Calculated properties

* Sc3RuZn2 (space group P4/mmm), (100) surface, ending in half a plane of Sc over RuZn2: r2SCAN surface energy 1.84 J/m2
* MgIn (space group P4/mmm), (100) surface, ending in half a plane of In over Mg: r2SCAN surface energy 0.63 J/m2
* Al3O3N(100) surface (space group No. 62), outermost layer a half layer of AlON, subsurface Al2O2, AlON and Al2O2: r2SCAN surface energy 2.60 J/m2
* Ce2N2Se(10-10) surface (space group No. 164), outermost layer a half layer of Se, subsurface CeN: r2SCAN surface energy 1.07 J/m2
* YSc3O (space group P21/c), (10-1) surface, ending in Sc over YSc2O: r2SCAN surface energy 1.18 J/m2
* orthorhombic calcium metatantalate(201) surface, outermost layer 2 O, subsurface 2 O and Ca: r2SCAN surface energy 1.00 J/m2
* AgAsSe(001) surface (space group No. 4), outermost layer Ag, subsurface Se: r2SCAN surface energy 0.25 J/m2
* Sr5CaTe6(10-1) surface (space group No. 12), outermost layer Sr5CaTe6, subsurface Sr5CaTe6: r2SCAN+rVV10 surface energy 0.43 J/m2